hydroxylated (101) face of α-cristobalite SiO2 with 4.9 OH nm⁻² present as single silanols, band of the Si-O stretch of OH bonded to Hf and Si (one mode per cell) at the reacting site after the step O-H* + Hf(OEt)4 → O-Hf(OEt)3* + EtOH, 1.6 nm² cell by PBEsol (remark: not checked against measurements; the product may have lower forms; rough, from few k-points) => absolute IR intensity A per cell (E ∥ surface, both directions summed) 190 km/mol